Calculated properties

According to ωB97M-V//ωB97X-D3(BJ), the gas-phase ion-pair formation e⁻ + NC4H8 → C4H7N⁺ (SMILES C1=NCCC1) + H⁻ + e⁻ (parent molecule: the neutral radical of the pyrrolidino ligand) (remark: not checked against measurements) has a thermochemical threshold energy at 0 K of 9.64 eV.